formula  space group  system  functional  remark  result
Si monomer on Rh(110)  -  -  r2SCAN+rVV10  this method missed its lab check on barriers; the slab's magnetism may be an artefact  hopping diffusion barrier in the easiest direction 0.204 eV; hopping diffusion barrier in the second easiest direction 1.404 eV; barrier for exchange with a surface atom 0.458 eV
reaction of the OH⁻ anion with SiH$_2$(GeH$_3$)–GeH$_3$ (model compound for SiGe) that cleaves the Si–Ge linkage in water  -  2 additional explicit water molecules, 1 M etchant, associative mechanism  ωB97M-V/SMD//B3LYP-D4  this method missed its lab check; ωB97M-V's barriers for Ge and SiGe are far above those from measured etch rates  Gibbs energy barrier at 25 °C (largest rise from the reactants or any minimum reached first) 41.3 kJ/mol; log10 of the Eyring rate per bond in s⁻¹ (25 °C, 1 mol/L of etchant) 5.5; log10 of the second-order Eyring rate constant per bond in L mol⁻¹ s⁻¹ (25 °C, dilute limit) 5.5
wet-etch step in which aqueous F⁻ breaks the Mo-O bond of the MoO$_3$ cluster model MoO$_2$(OH)-OMoO$_2$OH  -  plus 4 explicit H2O, etchant conc. 1 M, route beginning with attachment of the incoming group to the metal  r2SCAN-D4/SMD//B3LYP-D4  this method missed its lab check; the change with temperature is unreliable; the metal has fewer neighbors than in many solids, so may react far more easily than its film; the metal may hold too few waters; ωB97M-V's barriers on metals are below measured ones; forms with a further bridge, which can be much lower, were left out  log10 of the Eyring rate per bond in s⁻¹ (80 °C, 1 mol/L of etchant) 8.6
reaction SiH3CH3* → CH3* + SiH3* on Si-terminated CoSi2(111) precovered with 5.4 CH3 per nm²  -  supercell area of 1.12 nm²  harmonic transition-state theory on RPBE//rev-vdW-DF2  the surface itself rearranges; the layer rearranges into a lower form than its reference  log10 of the backward rate constant in s⁻¹ (300 °C, per site at unit coverages) -10.3
wurtzite AlN  P63mc  Ti on Al's site next to interstitial H, charge +1, spin 1/2, about Cs symmetry, nucleus: Al with 4 N at 1.87 to 1.89 Å, 3.16 Å from the atom with the most spin, mean of 2 alike  HSE06  this charge is never the stable one; the isotropic part lacks core polarization  principal ²⁷Al hyperfine value (smallest in size) 10.6 MHz; principal ²⁷Al hyperfine value (middle in size) 11.1 MHz; principal ²⁷Al hyperfine value (largest in size) 14.0 MHz
amorphous In-Zn mixed oxide with a molar In-to-Zn ratio of 2:1  -  In atom (bonded to 6 O at 2.10 to 2.28 Å), sample 5, generated by quenching, no defect introduced  r2SCAN with semicore states  such values missed their lab check, which had only other elements; a learned potential made the glass  quadrupole coupling C_Q of ¹¹⁵In -158 MHz
Fe  Im$\bar{3}$m, No. 229  Cl$_{i}$, FM state, most stable position, Cl 6-fold coordinated to Fe  RPBE  -  vibrational energy ħω of Cl in the fixed host (lowest of three modes) 36 meV; vibrational energy ħω of Cl in the fixed host (middle of three modes) 36 meV; vibrational energy ħω of Cl in the fixed host (highest of three modes) 62 meV
Ge  -  S$_{Ge}$-Bi$_{Ge}$ pair, at the measured lattice, charge 0, spin 1/2, about Cs symmetry, nucleus: Ge with 4 Ge at 2.45 Å, 6.15 Å from the atom with the most spin, mean of 2 alike  r2SCAN on HSE06 geometries  this charge is never the stable one; sensitive to the k-mesh; the isotropic part lacks core polarization  isotropic ⁷³Ge hyperfine coupling a -16.4 MHz; axial ⁷³Ge hyperfine coupling b (A∥ = a + 2b) -1.30 MHz